Computed values

With r2SCAN, we obtain for La2Pt9Zn [Cmmm] a field gradient Vzz (La) of 15.4 ×10²¹ V/m², a field gradient's asymmetry (La) of 0.19, a quadrupole coupling size (La) of 76.7 MHz, a highest NQR line (La) of 16.4 MHz, a field gradient Vzz (Zn) of 7.82 ×10²¹ V/m² and a field gradient's asymmetry (Zn) of 0.55. Calculations on TiRuPtZn [F-43m, no. 216] with r2SCAN yield a states at Fermi level with spin-orbit coupling of 0.09 per eV per atom and a cohesive energy with spin-orbit coupling of 5.08 eV/atom. With r2SCAN+U, we obtain for RbCdUBr<sub>6</sub> [P-31c, no. 163] a nearest neighbours (Cd–Br) of 2.80 Å, a nearest neighbours (U–Br) of 2.93 Å and a nearest neighbours (Rb–Br) of 3.45 Å. With r2SCAN, we obtain for LaSc4Ag5 [P4/mmm] a states at the Fermi level of 0.71 per eV per atom. Calculations on Mn<sub>3</sub>Pd<sub>3</sub>Pt<sub>2</sub> [Cmmm, no. 65] with r2SCAN yield a shear modulus of 70.6 GPa, a Young's modulus of 186 GPa, a Poisson ratio of 0.31, a density of 12.3 g/cm³, a hydrostatic bulk modulus of 167 GPa and a universal anisotropy index of 1.0. Calculations on Bi<sub>4</sub>Po<sub>3</sub>Se<sub>3</sub> [Cm, no. 8] with r2SCAN+rVV10 yield a nearest neighbours (Bi–Se) of 2.85 Å and a nearest neighbours (Bi–Po) of 3.11 Å. With r2SCAN+rVV10, we obtain for C<sub>14</sub>H<sub>12</sub>Cl<sub>4</sub>Sn [C2/c, no. 15] a volume of 12.1 Å³/atom. With r2SCAN, we obtain for ScNbCo [C2/m] a reflectance (450 nm) of 55 %, a reflectance (550 nm) of 54 %, a reflectance (633 nm) of 54 % and a reflectance (650 nm) of 54 %.